Calculated properties

At the HSE level, a chlorine-on-bromine substitution (ClBr) in RbSn2AsBr2 in P-6m2, hexagonal (1 of 8 replaced) shows a calculated energy gap between occupied and unoccupied states of 0.294 eV.

According to GGA-PBE, Ge8CoSi23 in I-42m, tetragonal has a calculated energy gap between occupied and unoccupied states of 0.000 eV.

According to LDA, a neutral sulfur vacancy (VS) in 2H-MoS2 (+2.4% biaxial strain in the (0001) plane, 24-atom supercell) has a calculated energy gap between occupied and unoccupied states of 0.000 eV.

At the HSE06@PBE level, a neutral hydrogen vacancy (VH) (next to 1 P) in H4PF in P6_3mc, hexagonal (simulation box of 36 atoms) shows a calculated energy gap between occupied and unoccupied states of 3.279 eV, a net spin magnetisation per cell of 1 μB and a max. atomic spin moment m_s of 0.353 μB.

According to HSE, a neutral Se vacancy in Sn2SeTe in R-3m (28-atom cell) (remark: doubtful: the step to a band edge, which was taken from another method's bands, may not hold here) has a calculated energy gap between occupied and unoccupied states of 0.000 eV.

According to HSEsol, a neutral P interstitial in Al5PAs4 in R3m (30-atom cell) has a calculated energy gap between occupied and unoccupied states of 0.000 eV.

At the PBEsol+D3(BJ) level, Ca2AsH in P4/mmm shows a calculated energy gap between occupied and unoccupied states of 0.017 eV.

At the r2SCAN+D3(BJ) level, BiSbTe2 in P3m1, trigonal shows a calculated energy gap between occupied and unoccupied states of 0.137 eV.

At the GGA-PBE level, an indium-on-zinc substitution (InZn) (site 1 of 3) in CdZn3S2Se2 in P3m1, trigonal (doped with 16.7% indium) shows a calculated energy gap between occupied and unoccupied states of 0.000 eV.

According to PBE+D3(BJ), zinc-blende CdO has a calculated energy gap between occupied and unoccupied states of 0.000 eV.

According to r2SCAN+D3(BJ)-ATM, a germanium-on-indium substitution (GeIn) (site 2 of 6) in In6PAs5 in P3m1, trigonal (1 of 24 replaced) has a calculated energy gap between occupied and unoccupied states of 0.000 eV.

According to GGA-PBEsol, a neutral carbon vacancy (VC) in Na2PdC2 in P-3m1, trigonal (simulation box of 30 atoms) has a calculated energy gap between occupied and unoccupied states of 0.091 eV.